Simulation summary

Ru2TlAs2 (space group I4/mmm), (001) surface; r2SCAN meta-GGA; work function Φ: 3.9 eV
Co3Ni2Ga (space group C2/m), (401) surface; r2SCAN meta-GGA; work function Φ: 4.8 eV
La2PS (space group R-3m), (10-14) surface; r2SCAN meta-GGA; work function Φ: 2.5 eV
NbPt3 (space group I4/mmm), (114) surface; r2SCAN meta-GGA; work function Φ: 4.9 eV
Zr4InC2 (space group P63/mmc), (10-10) surface; r2SCAN meta-GGA; work function Φ: 3.5 eV
A15 Mo3Ge, (211) surface; r2SCAN meta-GGA; work function Φ: 4.2 eV
SbTe2 (space group P-3m1), (20-21) surface; r²SCAN+D4; work function Φ: 4.8 eV
CsCl-type RhAl, (221) surface; r2SCAN meta-GGA; work function Φ: 4.6 eV
Ta2HgC (space group P63/mmc), (0001) surface; r²SCAN+rVV10; work function Φ: 4.1 eV
Hf2W3Re (space group R-3m), (10-17) surface; r2SCAN meta-GGA; work function Φ: 3.9 eV
Ta3Ag (space group C2/m), (001) surface; DFT (PBEsol); work function Φ: 4.1 eV
Ni4GeB (space group Pnma), (100) surface, no spin; r2SCAN meta-GGA; work function Φ: 4.6 eV
hcp Ag (space group P6_3/mmc), (10-11) surface; r2SCAN meta-GGA; work function Φ: 4.2 eV [experiment: Ag (Fm-3m): work function 4.3 eV (approximate)]
ordered NiGe0.75Si0.25 (space group P2_1/m), (016) surface, without spin polarization; r2SCAN meta-GGA; work function Φ: 4.6 eV
Zr5Pb3O (space group P6_3/mcm), (11-22) surface; r2SCAN meta-GGA; work function Φ: 3.7 eV
WAlGe (space group Fdd2), (110) surface; r2SCAN meta-GGA; work function Φ: 4.4 eV